Calculated properties

Calculations on Rh3In intermetallic (Pm-3m) with PET-OMat-S (machine-learned potential) yield a mean atomic volume of 15.5 Å³/atom.
With DFT (r2SCAN), we obtain for CdBeZn2S4 (R3m) (remark: without LO-TO splitting) a highest optical phonon frequency at Γ of 600 cm^-1.
Calculations on BaAl2O4 (barium aluminum oxide) (P6322) (uniaxial [1-100] strain of -1.5%) with hybrid DFT (HSE06) yield a cell parameter a of 5.157 Å, a c-axis length of 8.903 Å, a calculated density of 4.092 g/cm3, a mean NN distance of 1.906 Å, a minimum first-shell coordination distance d_min of Ba of 2.873 Å and a distance from barium to the furthest atom in its first coordination sphere of 3.007 Å. In experiments on unstrained BaAl2O4 (H2_8, P6322), a = 5.22, c = 8.78 Å. In experiments on unstrained BaAl2O4 (P63), the density is 3.99 g/cm³.
Calculations on V2Ag3Au5 intermetallic (Amm2) with DFT (r2SCAN) yield a calculated density of 13.76 g/cm3, a mean NN distance of 2.821 Å, a cell parameter a of 4.111 Å, a unit cell dimension b of 4.104 Å, a c-axis length of 20.17 Å and a mean interatomic distance between gold and its 12 nearest neighbouring atoms of 2.906 Å.
With WC, we obtain for CsRbHCl (R3m) an electron effective mass m* of 0.50 m₀.
With hybrid DFT (HSE06), we obtain for TiSiTa2C4 (P2/m) a formation energy of -0.34 eV/atom.
Calculations on SrCa2LaNi intermetallic (P4/mmm) with DFT (LDA) yield a formation energy of -0.08 eV/atom.
Calculations on NbS (P-6m2) (+1% biaxial strain in the (10-10) plane) with hybrid DFT (HSE06) yield a calculated VBM–CBM gap of 0.00 eV.
Calculations on La3PS2 (Immm) with DFT (r2SCAN) yield a lowest zone-centre optic mode frequency (negative when imaginary) of 95.62 cm^-1.
Calculations on Al4Se3S3 (Cm) (-0.5% uniaxial strain along [001]) with rVV10 yield a calculated minimum vertical band gap of 1.659 eV.
With rSCAN, we obtain for Cd2Au3Si (cadmium gold silicide) (R-3m) (at the lattice parameters of Cd2Ni3Si) an electronic density of states near the Fermi level (within about 0.2 eV) of 0.167 states/eV per atom.
With DFT (r2SCAN), we obtain for NaAgGa2S4 (sodium silver gallium sulfide) (I-42m) a formation energy of -0.86 eV/atom.
Calculations on TiCuPt intermetallic (P63/mmc) with DFT (PBEsol) (remark: doubtful: the cell is unstable against strain in DFT) yield an elastic stiffness c11 of 198.6 GPa, an elastic stiffness c12 of 247.8 GPa, an elastic stiffness c13 of 126.5 GPa, an elastic stiffness c33 of 283.4 GPa and an elastic stiffness c44 of 24.74 GPa.
With CHGNet 0.3.0+D3(BJ) (machine-learned potential), we obtain for Sr2AsI (R-3m) (uniaxial [1-100] strain of +3%, laterally clamped) (remark: without LO-TO splitting) a highest optical phonon frequency at Γ of 128 cm^-1.
Calculations on OsPt5 intermetallic (Cmmm) with DFT (r2SCAN) yield a mean atomic volume of 15.1 Å³/atom.
With DFT (PBEsol), we obtain for BaN6 (barium nitride) (Fddd) a mean atomic volume of 16.9 Å³/atom.